Co2Zn3Sb4 (P21) / r2SCAN+rVV10 / calculated E_g 0.00 eV
Co3Rh5 (P-6m2), no spin / DFT (r2SCAN) / calculated E_g 0.00 eV
BiFeO3 (P21) / hybrid DFT (HSE06) / calculated E_g 3.63 eV
CrMn2S6Sb (P1, #1) / r2SCAN+rVV10 / calculated E_g 0.00 eV
LiNaTe (P4/nmm, #129) / DFT (r2SCAN) / calculated E_g 2.94 eV
CaAg4O3 (P-1) / DFT (r2SCAN) / calculated E_g 0.15 eV
Bi2O6Sn (P312, #149) / hybrid DFT (HSE06) / calculated E_g 2.14 eV
Ba2GaO3 (Cmc21, #36) / DFT (r2SCAN) / calculated E_g 0.53 eV